First-principles data

Task: estimate the r2SCAN ΔSCF on r2SCAN+rVV10 geometries result for a surface Hf atom (bonded to 4 O and 2 F, and to N of the adsorbate; 1.0 Å below the adsorbate-free surface's top heavy atom) beside intact adsorbed HNMe2 on fluorinated monoclinic HfO2(001) with 7.6 × 10¹⁴ bridging F atoms/cm² (0.95 nm⁻² coverage) (remark: its lab check passed, but had no case like this; one of several forms of this termination; the surface is metastable, as it has a lower form; less sure for a transition metal in a compound).
Answer: core-level Hf 4f7/2 binding-energy shift (relative to the substrate's own line) -0.02 eV, initial-state part of the Hf 4f7/2 shift (relative to the substrate's own line) -0.27 eV and final-state (screening) part of the Hf 4f7/2 shift (relative to the substrate's own line) 0.25 eV